| Formula | Symmetry | System | Method | Strain normal to the (0001) plane [%] |
|---|---|---|---|---|
| ordered Hf0.5Zr0.5 | No. 187 | (0001) biaxial strain, ε = -4.5% | r2SCAN | 3.502 |
| Hf2ZrCr2N5 | R3m | +1% biaxial strain in the (0001) plane | PBEsol | -0.833 |
| AlBNP | No. 160 | (0001) biaxial strain, ε = +1% | PBEsol | -0.299 |
| W2Mo3N5 | P-6m2 | -1.6% biaxial strain in the (0001) plane | PBEsol | 1.030 |
| rhombohedral antimony(III) iodide | No. 148 | (0001) biaxial strain, ε = +0.5% | PBE+D3(BJ) | -0.312 |
| ordered Hf1.5Zr0.5Mo0.5W0.5N3 | No. 146 | (0001) biaxial strain, ε = +2.4% | r2SCAN | -1.520 |
| beta-Si3N4 | P63/m | +2% biaxial strain in the (0001) plane | PBE | -0.708 |
| Cu3Ni | No. 166 | (0001) biaxial strain, ε = -2% | PBEsol | 1.409 |
| zirconium(III) nitride | No. 194 | (0001) biaxial strain, ε = -0.8% | PBEsol | 0.401 |
| KO2Sc | No. 166 | (0001) biaxial strain, ε = +1.6% | PBE | -0.613 |
| CrTiSiN | R3m | -2% biaxial strain in the (0001) plane | PBEsol | 1.728 |
| ordered Si3.5Ge1.5C2 | No. 160 | (0001) biaxial strain, ε = -0.75% | PBE | 0.392 |
| B4MnTa | No. 160 | (0001) biaxial strain, ε = +2% | PBEsol | -0.992 |
| ordered Ga0.2Al0.8Sb | No. 160 | (0001) biaxial strain, ε = +0.75% | PBE | -0.369 |
| BaTe3Ti | No. 194 | (0001) biaxial strain, ε = +2% | r2SCAN | -1.077 |
| MoNbS3Se | No. 156 | (0001) biaxial strain, ε = +1.2% | PBE+D3(BJ) | -0.357 |
| AlAs2Ga2P | No. 156 | (0001) biaxial strain, ε = -1% | PBE | 0.448 |
| NbSSe | No. 156 | (0001) biaxial strain, ε = +1.6% | PBE+D3(BJ) | -0.606 |
| Li16N8OTa2 | No. 148 | (0001) biaxial strain, ε = +1.5% | PBE | -1.160 |
| InKS2 | No. 166 | (0001) biaxial strain, ε = -0.75% | PBEsol | 0.514 |
| Hf2NbTi2C5 | R3m | +1.5% biaxial strain in the (0001) plane | PBE | -0.816 |
| ordered Mg0.5Zn0.5O | No. 166 | (0001) biaxial strain, ε = -3% | PBEsol | 1.890 |
| As3BiMg6 | No. 166 | (0001) biaxial strain, ε = +1.5% | PBEsol | -2.311 |
| TaW2N3 | P-62c | +2.4% biaxial strain in the (0001) plane | PBE | -1.327 |
| millerite (nickel sulphide) | - | (0001) biaxial strain, ε = +2% | PBEsol | -1.507 |
| Zn2Sn3O8 | P63mc | -2% biaxial strain in the (0001) plane | PBEsol | 2.357 |
| ordered W0.5Mo0.5N | No. 156 | (0001) biaxial strain, ε = -0.8% | PBE | 0.449 |
| paraelectric LiNbO3 | R-3c | +3% biaxial strain in the (0001) plane | PBEsol | -2.039 |
| MoO9W2 | No. 164 | (0001) biaxial strain, ε = -0.75% | PBEsol | 0.878 |
| GeHfRh | No. 189 | (0001) biaxial strain, ε = -1% | r2SCAN | 1.141 |
| AlGa2LuS6 | No. 146 | (0001) biaxial strain, ε = +3% | PBEsol | -2.518 |
| Co4SiGe3 | R3 | -1% biaxial strain in the (0001) plane | PBEsol | 0.761 |